| formula | system | method | remark | result |
|---|---|---|---|---|
| bare, unpassivated (-111) surface of the monoclinic polymorph of ZrO2 | surface Zr atom (bonded to 6 O, and to Cl of the adsorbate; 1.3 Å below the adsorbate-free surface's top heavy atom) beside intact adsorbed AlMe2Cl, coverage 0.75 per nm² | PBEsol ΔSCF on r²SCAN+rVV10 geometries | its lab check passed, but had no case like this; less sure for a transition metal in a compound | ΔEB(Zr 3d5/2) relative to the substrate line 0.05 eV |
| vacuum-separated ZrO2 (001) slab containing 6 cation planes and constructed from the non-centrosymmetric orthorhombic structure (space group Pca2_1) | polar axis c, 1×2 cell, with 2 × (OH⁻ added on the positive face and H⁺ added on the negative face), doped with 2 Lu for Zr and 1 O vacancy per 53 Å² cell, dopants in the middle layers | LDA on r²SCAN+rVV10 geometries | not checked against measurements; the doped film is only metastable; includes a rearrangement of a face; sensitive to the arrangement of H; its sign can depend on which middle layer the dopants took | change in vacuum-level discontinuity on dopant incorporation (surface with positive polarization charge minus surface with negative polarization charge) -1.32 eV |
| single rhodium atom on the (100) face of iron | - | RPBE | - | nearest-neighbor Fe distance at the saddle point of the minimum-barrier hop 2.30 Å; transition-state height above the clean surface's topmost atom, for the lowest-barrier hop 1.30 Å; Bader charge in the transition state (TS) of the easiest hop -0.50 e; magnitude of the Hirshfeld atomic spin population N↑ − N↓ of the adatom at the easiest hop's saddle point 1.12 Bohr magnetons |
| polar orthorhombic (Pca21) ZrO2 with Ca on 6.25% of the cation sites and W on 6.25% of the cation sites | stress-free, one quasi-random Zr28Ca2W2O64 cell, uniform polarization reversal with oxygen crossing the cation planes, through Pbcm | HSE06 on r²SCAN+rVV10 geometries | - | computed band gap (at the transition state) 3.9 eV |